Simulation summary

Calculations on a Bi-for-Y substitution in yttrium tetraboride (space group P4/mbm, #127) (1-in-8 replacement) with GGA-PBEsol yield a lattice constant a of 7.093 Å, a lattice constant c of 4.024 Å and a change in volume per atom of 1.710 %. Calculations on a (1 0 0) slab of Au3Cu7 (space group C2/m, #12) (thickness t = 6.6 Å) with HSEsol (remark: doubtful) yield a work function of 4.67 eV. With r²SCAN, we obtain for ScTiAl6 (space group P4/mmm, #123) a density of states within about 0.4 eV of the Fermi level of 0.409 states/eV per atom. Calculations on neutral interstitial Mo in MoSiC2 (space group R3m, #160) (32-atom simulation cell) with r²SCAN yield a density of states within about 0.4 eV of the Fermi level of 0.279 states/eV per atom. Calculations on a Mo-for-Co substitution in cubic Laves phase TiCo2 (1-in-16 replacement) with HSE06 yield a density of states within about 0.4 eV of the Fermi level of 0.819 states/eV per atom. With r²SCAN, we obtain for Si substituting for Ga (8-fold site) in Y3Ir2Ga9 (space group C2/m) (1 in 18) a density of states within about 0.4 eV of the Fermi level of 0.237 states/eV per atom. Calculations on a La-for-Ca substitution (site 2 of 2) in Ca3As2P (space group P-62m, #189) (1-in-18 replacement) with GGA-PBEsol yield a density of states within about 0.4 eV of the Fermi level of 0.147 states/eV per atom. With r2SCAN+SOC, we obtain for a neutral La vacancy in LaAuAs (space group P3m1) (27-atom cell, from the pure elements) (remark: doubtful: it includes the strain energy of another functional's geometry) a formation energy of 3.34 eV.